compound & space group & case & functional & volume [Å³/atom] \\
\hline
La2NiGaSb4 & P-4m2 & - & PBEsol & 24.3 \\
trigonal TaW$_2$Mo$_3$C$_6$ & P3m1, No. 156 & (0001) in-plane biaxial strain of +1.5% & PET-MAD-S 1.6 (machine-learned potential) & 10.9 \\